Computed values

hybrid DFT (HSE06) run on Y6As2SbBi3 (space group P-1, #2) finished: density of states within about 0.4 eV of the Fermi level = 0.110 states/eV per atom